Calculated properties

- VTe2, sheet: GGA-PBEsol ⟨dNN⟩ 2.680 Å, distance between the outermost atomic planes 3.499 Å, unit-cell parameter a 3.516 Å, mean bond length between the V site and its 6 nearest neighbours 2.680 Å
- Ag3Pt (space group Pm-3m), cell parameters taken from Ag3In: GGA-PBE ⟨dNN⟩ 2.996 Å, mean bond length between the Pt site and its 12 nearest neighbours 2.996 Å